First-principles data

Within r2SCAN, AcRhSi₃ (#12) is found to have a calculated density of 7.27 g/cm³, an energy relative to competing phases of 20 meV/atom, an E_coh per atom of 5.36 eV atom⁻¹ and a Fermi-level density of states of 0.31 per eV per atom.

LuOs2SiC (Cmcm) was studied in r2SCAN, where its atomic volume equals 15 Å³ per atom.

Within r2SCAN+rVV10, layered hexagonal MgMoN₂(101̄0) surface is found to have an ionization potential (IP) of 3.4 eV.

Within r2SCAN, Ni₂₃CuSn₄Ge₂TeSe₃ (#99) is found to have an atomic volume of 13 Å³ per atom.

Within r2SCAN, the neutral La vacancy in NaCaLa₄Pt₆As₆ (#5) (La-rich growth conditions) is found to have an E_form of 4.8 eV.

Within HSE06, Hf₃TaNi₄AlSn₃ (#111) is found to have a computed min. direct gap of 0.64 eV and a computed SOC-corrected band gap of 0.59 eV.

Within r2SCAN, Ag₂ZnSiTe₄ (#82) is found to have a calculated density of 5.69 g/cm³, an energy relative to competing phases of -7 meV/atom and an E_coh per atom of 2.85 eV atom⁻¹.

ordered InSb₀.₅As₀.₅(011) surface (#19) was studied in r2SCAN+rVV10, where its surface formation energy equals 0.6 J/m2.